Computed values

compound, symmetry, case, method, result
tetragonal platinum(II) sulfide, No. 131, +1.5% uniaxial strain along [001], PET-OMAD-S (machine-learned potential), E(ε) − E(0) 2.126 meV/atom; longitudinal stress in uniaxial tension (+) or compression (−) 2.346 GPa
zinc blende aluminum phosphide, -, "+2% biaxial strain in the (001) plane, other dimensions held", GFN1-xTB (tight binding), E(ε) − E(0) 7.670 meV/atom; ⟨σ_∥⟩ (tension positive) 2.762 GPa
rutile tin dioxide, -, -1% biaxial strain in the (001) plane, revTPSS, E(ε) − E(0) 3.040 meV/atom; ⟨σ_∥⟩ (tension positive) -2.963 GPa
cadmium telluride, -, "+2.4% biaxial strain in the (001) plane, other dimensions held", Stillinger-Weber (force field), E(ε) − E(0) 11.23 meV/atom; ⟨σ_∥⟩ (tension positive) 2.113 GPa
Mg2Si, Fm-3m, -1.5% uniaxial strain along [001], LAK, E(ε) − E(0) 1.936 meV/atom; longitudinal stress in uniaxial tension (+) or compression (−) -1.968 GPa
B1 lanthanum monoselenide, -, +1.5% biaxial strain in the (001) plane, PET-OMat-S (machine-learned potential), E(ε) − E(0) 6.830 meV/atom; ⟨σ_∥⟩ (tension positive) 2.438 GPa
trigonal ordered Si₀.₅Ge₀.₅, No. 164, "+3.6% uniaxial strain along [0001], other dimensions held", GFN1-xTB (tight binding), E(ε) − E(0) 13.12 meV/atom; longitudinal stress in uniaxial tension (+) or compression (−) 4.811 GPa
cubic beryllium telluride, No. 216, +0.5% uniaxial strain along [111], GFN1-xTB (tight binding), E(ε) − E(0) 0.293 meV/atom; longitudinal stress in uniaxial tension (+) or compression (−) 0.873 GPa
cubic zinc oxide, No. 216, -1.5% uniaxial strain along [111], revPBE, E(ε) − E(0) 1.487 meV/atom; longitudinal stress in uniaxial tension (+) or compression (−) -2.349 GPa
tetragonal OsAl₂, No. 139, -1% biaxial strain in the (110) plane, LDA, E(ε) − E(0) 4.134 meV/atom; ⟨σ_∥⟩ (tension positive) -4.996 GPa
indium phosphide, -, +1% biaxial strain in the (110) plane, Vashishta (force field), E(ε) − E(0) 1.947 meV/atom; ⟨σ_∥⟩ (tension positive) 1.228 GPa
cristobalite-type BPO4, I-4, "+1.5% biaxial strain in the (001) plane, other dimensions held", PBEsol, E(ε) − E(0) 1.338 meV/atom; ⟨σ_∥⟩ (tension positive) 1.536 GPa